Calculated properties

1. InGaZnO4 [P2/m], Mg on Zn's site next to Sn on In's site, Ga and Zn ordered in rows, charge +1, on the In site with 6 O at 2.17 to 2.23 Å, atom: Mg with 5 O at 1.96 to 2.19 Å, part of the defect: PBEsol ΔSCF on r²SCAN geometries (remark: such values missed their lab check, which had only other elements; the frozen core may make Mg's shifts 10 to 20% too large) Mg 2p core-level shift with respect to Mg_Zn in the 0 charge state 0.31 eV
2. α-quartz silicon dioxide [P3₂21, #154], Mg_Si–S_O complex, charge +2, atom: Mg with 4 O at 1.88 to 2.10 Å and 1 Si at 2.62 Å, part of the defect: PBEsol ΔSCF on r²SCAN geometries (remark: such values missed their lab check, which had only other elements; the frozen core may make Mg's shifts 10 to 20% too large) Mg 2p core-level shift with respect to Mg_Si in the -2 charge state 6.99 eV